Formula	Space group	Case	Theory	Remark	Result
tetragonal YC2(001) slab	-	15.4 Å thick	LDA	-	density of states N(E) averaged over approximately EF ± 0.2 eV 0.316 states/eV per atom
GeSeTe	P3m1	2D slab, 4 monolayers	rev-vdW-DF2	-	density of states N(E) averaged over approximately EF ± 0.2 eV 0.714 states/eV per atom
HfTa5W6(001) slab	Immm	20.5 Å thick	GGA-PBEsol	-	density of states N(E) averaged over approximately EF ± 0.2 eV 0.898 states/eV per atom
Sc3As2Se(100) slab	Immm	7.6 Å thick	r²SCAN	-	density of states N(E) averaged over approximately EF ± 0.2 eV 0.496 states/eV per atom
Ti3RuPd4	P4/mmm	-	r²SCAN	-	density of states N(E) averaged over approximately EF ± 0.2 eV 0.490 states/eV per atom
Ti5CrN6(010) slab	C2/m	13.3 Å thick	GGA-PBEsol	not the ground state	density of states N(E) averaged over approximately EF ± 0.2 eV 0.519 states/eV per atom; spin polarisation in the vicinity of the Fermi level 16.94 %; maximum atom-resolved spin moment 1.819 Bohr magnetons
Zr2ZnIn(100) slab	I4/mmm	4.3 Å thick	r2SCAN+SOC	-	density of states N(E) averaged over approximately EF ± 0.2 eV 1.704 states/eV per atom
Sc2PTe2	R-3m	sheet, 2 layers	LDA	-	density of states N(E) averaged over approximately EF ± 0.2 eV 0.519 states/eV per atom
Li2OsCl6	R-3	2D slab, 2 monolayers	rVV10	-	density of states N(E) averaged over approximately EF ± 0.2 eV 0.668 states/eV per atom; spin polarisation in the vicinity of the Fermi level -99.99 %; maximum atom-resolved spin moment 1.276 Bohr magnetons
FeSi	-	(110)-oriented film, about 14 Å thick, with osmium in place of the outermost iron	HSE	-	density of states N(E) averaged over approximately EF ± 0.2 eV 0.175 states/eV per atom
Zr4TiN5(110) slab	I4/m	5.0 Å thick	r2SCAN+SOC	-	density of states N(E) averaged over approximately EF ± 0.2 eV 0.431 states/eV per atom
MgGa2Al2(100) slab	I4/mmm	4.1 Å thick	HSE	doubtful	density of states N(E) averaged over approximately EF ± 0.2 eV 0.296 states/eV per atom
NbRh5(100) slab	Cmmm	3.8 Å thick	GGA-PBEsol	-	density of states N(E) averaged over approximately EF ± 0.2 eV 1.831 states/eV per atom
Sc4ZrN4(101) slab	I4/m	11.4 Å thick	GGA-PBEsol	-	density of states N(E) averaged over approximately EF ± 0.2 eV 0.450 states/eV per atom
SrCaAg(100) slab	I4mm	9.5 Å thick	optPBE-vdW	-	density of states N(E) averaged over approximately EF ± 0.2 eV 0.805 states/eV per atom
ZrSb(010) slab	Cmcm	10.4 Å thick	LDA	-	density of states N(E) averaged over approximately EF ± 0.2 eV 0.761 states/eV per atom
VCr	Imma	(001) surface, 8.3 Å film	r²SCAN	-	density of states N(E) averaged over approximately EF ± 0.2 eV 0.919 states/eV per atom
BaMgAu2Zn2	P-3m1	-	r²SCAN	-	density of states N(E) averaged over approximately EF ± 0.2 eV 0.501 states/eV per atom
FeCo2Ni2	I4mm	-	GGA-PBEsol	-	density of states N(E) averaged over approximately EF ± 0.2 eV 0.960 states/eV per atom; spin polarisation in the vicinity of the Fermi level -57.81 %; VRH shear modulus G 105.2 GPa; VRH Young's modulus 272.4 GPa; C11 402.2 GPa; C12 74.57 GPa
ScNb2B4(100) slab	Immm	7.8 Å thick	HISS	-	density of states N(E) averaged over approximately EF ± 0.2 eV 0.356 states/eV per atom
SrMg5In2(010) slab	Immm	13.0 Å thick	r²SCAN	-	density of states N(E) averaged over approximately EF ± 0.2 eV 0.464 states/eV per atom
CaPtAl2	R3m	(11-20) surface, 4.3 Å film	LDA	doubtful	density of states N(E) averaged over approximately EF ± 0.2 eV 0.566 states/eV per atom
Mn2Fe2Co(11-20) slab	R3m	3.6 Å thick	HSE	-	density of states N(E) averaged over approximately EF ± 0.2 eV 0.240 states/eV per atom; spin polarisation in the vicinity of the Fermi level -9.52 %; maximum atom-resolved spin moment 4.011 Bohr magnetons
SrTl	-	(110)-oriented film, about 8 Å thick, with barium in place of the outermost strontium	MS1	doubtful	density of states N(E) averaged over approximately EF ± 0.2 eV 0.484 states/eV per atom